Computed values

At the HSE06-D3//r2SCAN+rVV10 level, SiMe3Cl adsorbed on α-cristobalite SiO2(101) with 4.9 Cl per nm² (molecular adsorption, coverage 0.61 nm⁻²) (remark: not checked against measurements) shows an adsorption energy (negative if bound) of -0.41 eV.

At the ωB97M-V//r2SCAN+rVV10 level, CoCp(CO)2 adsorbed on chlorinated rutile TiO2(110), with 2.6 terminal Cl and 2.6 bridging Cl per nm² (coverage 0.87 per nm², intact) (remark: not checked against measurements; depends on the slab's thickness) shows an adsorption energy (negative if bound) of -1.09 eV.

At the rev-vdW-DF2//r2SCAN+rVV10 level, MoCl5 on bare beta-Si3N4(0001) (molecular adsorption, coverage 0.67 nm⁻²) (remark: not checked against measurements; partly dissociated, with a bond stretched by over 18%; the gap nearly closes, so it's sensitive to the cell and method; the surface is metastable, as it has a lower form; at best metastable, as a reacted form is lower in r2SCAN+rVV10) shows an adsorption energy (negative if bound) of -2.76 eV.

According to r2SCAN+rVV10//rev-vdW-DF2, Si3H8 adsorbed on Si-terminated CoSi2(111) precovered with 4.0 cyclopentadienyl (Cp) per nm² (1.49 nm² surface supercell) (remark: the same calculation in rev-vdW-DF2 missed its lab check on clean surfaces; the layer has a lower arrangement that the search missed) has an adsorption energy E_ads (negative = bound) of -0.68 eV.

At the optB88-vdW//rev-vdW-DF2 level, CF3C(O)CCOH adsorbed on the Rh(100) surface (remark: the same calculation in rev-vdW-DF2 missed its lab check) shows an adsorption energy E_ads (negative = bound) of -4.43 eV and a formation energy w.r.t. H2O(g) + CH4(g) + HF(g) + H2(g) of 5.60 eV.

At the optB88-vdW//rev-vdW-DF2 level, SiCl4 adsorbed on Si-terminated C54-TiSi2(111) precovered with 8.8 Br per nm² (1.36 nm² cell) (remark: the same calculation in rev-vdW-DF2 missed its lab check on clean surfaces; the surface itself rearranges; the layer has a lower arrangement that the search missed; may include a further rebuilding of the surface; the layer is metastable) shows an adsorption energy E_ads (negative = bound) of -0.55 eV and a change in adsorption energy relative to the clean surface (positive = weaker binding) of -0.06 eV.

At the RPBE//rev-vdW-DF2 level, Mo(CH2CHCH2)Cp(CO)2 adsorbed on Mo(110) precovered with 9.1 CO per nm² (1.75 nm² cell) (remark: the same calculation in rev-vdW-DF2 missed its lab check on clean surfaces) shows an adsorption energy E_ads (negative = bound) of 1.27 eV.

According to r2SCAN+rVV10//rev-vdW-DF2, adsorbed Si2Cl6 on the Ni-terminated δ-phase Ni2Si(100) slab (lattice parameters b < a < c) with a preadsorbed Cl coverage of 3.8 nm⁻² (1.05 nm² surface supercell) (remark: the same calculation in rev-vdW-DF2 missed its lab check on clean surfaces; the layer rearranges into a higher form than its reference, and a lower one may exist) has an adsorption energy E_ads (negative = bound) of -1.54 eV and a change in adsorption energy relative to the clean surface (positive = weaker binding) of -0.20 eV.

According to optB88-vdW//rev-vdW-DF2, H2O adsorbed on Al/Rh-terminated RhAl(110) precovered with 8.9 O per nm² (1.01 nm² cell) (remark: the same calculation in rev-vdW-DF2 missed its lab check on clean surfaces; the surface itself rearranges; may include a further rebuilding of the surface) has an adsorption energy E_ads (negative = bound) of -1.35 eV and a change in adsorption energy relative to the clean surface (positive = weaker binding) of -0.80 eV.

At the HSE06-D3//r2SCAN+rVV10 level, NO adsorbed at the hydroxylated (111) facet of bixbyite-structured In2O3 bearing 3.4 bridging OH groups per nm² (molecular adsorption, coverage 0.56 nm⁻²) (remark: not checked against measurements) shows an adsorption energy (negative if bound) of -0.27 eV.

At the rev-vdW-DF2 level, BCl3 adsorbed on the Cu(100)-c(2×2)-Cl adlayer surface (θ_Cl = 0.5 ML, 4-fold hollow sites) (molecular adsorption, coverage 0.99 nm⁻²) (remark: not checked against measurements) shows an adsorption energy (negative if bound) of -0.29 eV.

At the r2SCAN+rVV10//rev-vdW-DF2 level, RuOF4 adsorbed on Zn-precovered Ru(0001) with 15.7 Zn atoms per nm² (1.02 nm² surface supercell) (remark: the same calculation in rev-vdW-DF2 missed its lab check on clean surfaces; an adsorbed state may be short-lived) shows an adsorption energy E_ads (negative = bound) of -3.72 eV.

According to rev-vdW-DF2, Zr(NEtMe)4 adsorbed on bare TiN(111), ending in Ti (molecular adsorption, coverage 0.68 nm⁻²) (remark: the same calculation in r2SCAN+rVV10 missed its lab check; may include a change of the slab's magnetic state; at best metastable, as a reacted form is lower in r2SCAN+rVV10) has an adsorption energy (negative if bound) of -3.41 eV.

According to RPBE-D3//r2SCAN+rVV10, dimethylamine adsorbed on clean GaSb(110) (molecular adsorption, coverage 0.63 nm⁻²) (remark: the same calculation in r2SCAN+rVV10 missed its lab check) has an adsorption energy (negative if bound) of -1.10 eV.

At the rev-vdW-DF2 level, Ru(C6H6)(chd) adsorbed on Al-terminated RuAl(100) precovered with 1.9 CH3CH(CH2)CH3 per nm² (1.61 nm² cell, chd: 1,3-cyclohexadiene) (remark: this method missed its lab check on clean surfaces) shows an adsorption energy E_ads (negative = bound) of -0.78 eV.

According to r2SCAN+rVV10//rev-vdW-DF2, Al(CH3CH(CH2)CH3)3 adsorbed on Al/Sc-terminated Al3Sc(111) precovered with 15.3 Al per nm² (2.03 nm² surface supercell) (remark: the same calculation in rev-vdW-DF2 missed its lab check on clean surfaces; the surface itself rearranges; an adsorbed state may be short-lived) has an adsorption energy E_ads (negative = bound) of -1.18 eV and a change in adsorption energy relative to the clean surface (positive = weaker binding) of 0.41 eV.

At the rev-vdW-DF2 level, the NH3 adsorbate on Ir(211) precovered with acetylacetonate (acac) at an areal density of 1.6 nm⁻² (1.82 nm² cell, acac: acetylacetonate) (remark: this method missed its lab check on clean surfaces; the layer rearranges into a lower form than its reference; the search may have missed a lower arrangement of the layer) shows an adsorption energy E_ads (negative = bound) of -1.46 eV.

According to ωB97M-V//r2SCAN+rVV10, HBr* on m-ZrO2(001) fluorinated with 7.5 bridging F per nm² (molecular adsorption, coverage 0.93 nm⁻²) (remark: not checked against measurements; at best metastable, as a reacted form is lower in r2SCAN+rVV10) has an adsorption energy (negative if bound) of -0.58 eV.

According to RPBE-D3//r2SCAN+rVV10, graphite(0001) surface with CO adsorbed (molecular adsorption, coverage 0.77 nm⁻²) has an adsorption energy (negative if bound) of -0.14 eV.

At the RPBE//rev-vdW-DF2 level, SiHCl3 adsorbed on Si-terminated TaSi2(10-12) precovered with 3.9 N(CH3)2 per nm² (1.53 nm² cell) (remark: the same calculation in rev-vdW-DF2 missed its lab check on clean surfaces) shows an adsorption energy E_ads (negative = bound) of 0.19 eV.

According to RPBE//rev-vdW-DF2, MoO2Br2_ad on the Si termination of tetragonal MoSi2(112) already bearing Mo adatoms at an areal density of 19.4 nm⁻² (1.24 nm² surface supercell) (remark: the same calculation in rev-vdW-DF2 missed its lab check on clean surfaces; the surface itself rearranges; an adsorbed state may be short-lived; it may split as it lands) has an adsorption energy E_ads (negative = bound) of -5.55 eV.

According to r2SCAN+rVV10, EtSH adsorbed on AlN(10-10), with one F on each top Al and one H on each top N (molecular adsorption, coverage 1.08 nm⁻²) (remark: not checked against measurements) has an adsorption energy (negative if bound) of -0.67 eV.

According to rev-vdW-DF2//r2SCAN+rVV10, Co(CO)3(NO) adsorbed on bare monoclinic HfO2(-111) (coverage 0.76 per nm², intact) (remark: not checked against measurements) has an adsorption energy (negative if bound) of -1.01 eV.

According to rev-vdW-DF2//r2SCAN+rVV10, Ta(NtBu)(NEt2)3 adsorbed on fluorinated bixbyite Y2O3(111), with 3.1 bridging F per nm² (molecular adsorption, coverage 0.52 nm⁻²) (remark: not checked against measurements; a bond of the surface opens) has an adsorption energy (negative if bound) of -1.29 eV.

At the rev-vdW-DF2//r2SCAN+rVV10 level, GaMe3 adsorbed on bare Ge(111), with adatoms and rest atoms (2×2) (molecular adsorption, coverage 0.60 nm⁻²) (remark: the same calculation in r2SCAN+rVV10 missed its lab check; at best metastable, as a reacted form is lower in r2SCAN+rVV10) shows an adsorption energy (negative if bound) of -0.68 eV.

According to r2SCAN+rVV10, CO2 adsorbed on bare Al(111) (coverage 0.91 per nm², intact) (remark: this method missed its lab check; at best metastable, as a reacted form is lower in r2SCAN+rVV10) has an adsorption energy (negative if bound) of -0.59 eV.

At the RPBE-D3//r2SCAN+rVV10 level, atomic N adsorbed on fluorinated MgO(111), with 13.1 bridging F per nm² (areal density of adsorbates: 1.09 nm⁻²) (remark: not checked against measurements) shows an adsorption energy (negative if bound) of -0.08 eV and a ΔE_ads relative to ½ N2(g) of 4.98 eV.

According to rev-vdW-DF2, SiH3Cl on Si-terminated Mo3Si(110) with 3.0 preadsorbed CO per nm² (1.35 nm² surface supercell) (remark: this method missed its lab check on clean surfaces) has an adsorption energy E_ads (negative = bound) of -1.52 eV and a change in adsorption energy relative to the clean surface (positive = weaker binding) of 0.05 eV.

At the optB88-vdW//rev-vdW-DF2 level, AlI on Al/Co-terminated CoAl(110) with 6.6 preadsorbed O atoms/nm² (0.91 nm² surface supercell) (remark: the same calculation in rev-vdW-DF2 missed its lab check on clean surfaces) shows an adsorption energy E_ads (negative = bound) of -3.69 eV and a change in adsorption energy relative to the clean surface (positive = weaker binding) of -0.68 eV.

According to optB88-vdW//rev-vdW-DF2, SiH4 adsorbed on Si-terminated tetragonal WSi2(112) precovered with 4.0 N(CH3)2 per nm² (1.24 nm² cell) (remark: the same calculation in rev-vdW-DF2 missed its lab check on clean surfaces) has an adsorption energy E_ads (negative = bound) of -0.32 eV and a change in adsorption energy relative to the clean surface (positive = weaker binding) of -0.05 eV.

According to rev-vdW-DF2, Ni(acac)2 adsorbed on Al/Ni-terminated NiAl(110) precovered with 3.0 C2H5 per nm² (1.64 nm² cell, acac: acetylacetonate) (remark: this method missed its lab check on clean surfaces) has an adsorption energy E_ads (negative = bound) of -1.88 eV and a change in adsorption energy relative to the clean surface (positive = weaker binding) of -0.11 eV.

At the rev-vdW-DF2//r2SCAN+rVV10 level, aniline adsorbed on GaN(10-10), with one F on each top Ga and one H on each top N (molecular adsorption, coverage 1.01 nm⁻²) (remark: not checked against measurements) shows an adsorption energy (negative if bound) of -0.81 eV.